r2SCAN+rVV10 predicts that a (11-20)-cut slab of B4 (wurtzite, P63mc) ZnO with 10 cationic layers and vacuum on both sides (clean slab with optimized in-plane lattice vectors, areas as cleaved) (remark: not checked against measurements) has a mean cation q_Bader (cation layer 1 from the surface, two-face average) of 1.22 e, a mean cation q_Bader (cation layer 2 from the surface, two-face average) of 1.26 e, a mean cation q_Bader (cation layer 3 from the surface, two-face average) of 1.26 e, a mean cation q_Bader (cation layer 4 from the surface, two-face average) of 1.27 e and a mean cation q_Bader (cation layer 5 from the surface, two-face average) of 1.27 e. r2SCAN+rVV10 gives a free-standing (001) film of 6 cation layers cut from brookite (Pbca) TiO2 (indexed on a 9.2 × 5.4 × 5.1 Å cell, with 1 H2O taken up on each face per 50 Å² cell) (remark: not checked against measurements) a mean cation q_Bader (cation layer 1 from the surface, two-face average) of 2.30 e, a mean cation q_Bader (cation layer 2 from the surface, two-face average) of 2.34 e and a mean cation q_Bader (cation layer 3 from the surface, two-face average) of 2.35 e.